two-atom system of uncharged Si and Tc in free space, classical trajectories on the repulsive branch of the lowest potential curve found, at the stated c.m. energy | scalar-relativistic r2SCAN (remark: not checked against measurements) | momentum-transport cross section for collisions at 100 eV: 3.67 Å² | momentum-transport cross section for collisions at 300 eV: 2.24 Å² | momentum-transport cross section for collisions at 1000 eV: 1.11 Å² | momentum-transport cross section for collisions at 3000 eV: 0.532 Å²
dissociative ionization of gaseous Sn(SH)$_2$ by electron impact to give Sn(SH) + SH⁺ + 2 e⁻ | CCSD(T)//ωB97X-D3(BJ) (remark: not checked against measurements) | minimum energy thermochemically required for the reaction at 0 K: 13.43 eV
a-HfO$_2$ slab with 6.7 surface OH per nm², reaction O-H* + Hf(NMe2)4 → O-Hf(NMe2)3* + HNMe2 (Hf(NMe2)4 = tetrakis(dimethylamido)hafnium) at a full inhibitor layer of trimethoxy(phenyl)silane (bound by SiPh(OMe)3 + H* → SiC8H11O2* + CH4O; 2.5 per nm²), surface cell area 1.19 nm², p = 10 Pa | transition-state theory on r2SCAN+rVV10 (remark: not checked against measurements; from a constrained structure, not a true saddle; one patch of a glass that a learned potential made; the final products' energy is unknown; with estimated vibrations) | lg(r$_{net}$ / s⁻¹) per site, competing pathways excluded, T = 150 °C: -48.6 | lg(r$_{net}$ / s⁻¹) per site, competing pathways excluded, T = 250 °C: -40.4 | lg(r$_{net}$ / s⁻¹) per site, competing pathways excluded, T = 350 °C: -34.7
hydroxylated (010) surface of β-Ga$_2$O$_3$ with OH densities of 5.8 nm⁻² (terminal) and 5.8 nm⁻² (bridging), surface Ga atom (bonded to 4 O; 3.4 Å below the surface's top heavy atom; one of 4 alike) | r2SCAN ΔSCF on r2SCAN+rVV10 geometries (remark: its lab check passed, but had no case like this; its calibration, in a metal, may not carry over) | E$_B$(Ga 2p3/2) (E$_{vac}$ = 0, calibrated to one experimental line): 1122.70 eV